Crystal, Symmetry, Method, Calculated minimum direct band gap [eV]
monoclinic C12H16MgO8, "P21/c, No. 14", r²SCAN+rVV10, 3.79